Calculated properties

formula	symmetry	system	theory	²⁷Al nuclear quadrupole coupling constant (NQCC) [MHz]	Voronoi spin population of the atom [electrons]
corundum (Al2O3)	-	C–Cl defect pair (C_O–Cl_O), charge 0, spin 1/2, about C1 symmetry, nucleus: Al with 5 O at 1.89 to 2.06 Å and 1 C at 1.91 Å, 1.91 Å from the atom with the most spin	r²SCAN on HSE06 geometries	-13.7	0.012
wurtzite AlN	P63mc	Ga on Al's site next to a vacancy of N, charge 0, spin 1/2, about C1 symmetry, nucleus: Al with 3 N at 1.87 to 1.90 Å, 3.13 Å from the atom with the most spin	r²SCAN on HSE06 geometries	11.2	0.144